DFT results

NaC$_{10}$NF$_{14}$ [No. 2] was studied in r²SCAN, where its shear modulus G equals 4 GPa and its Young's modulus (Y) equals 10 GPa.
dolomite-type SrSn(BO$_{3}$)$_{2}$ was studied in r²SCAN, where its shear modulus G equals 53 GPa and its Young's modulus (Y) equals 138 GPa.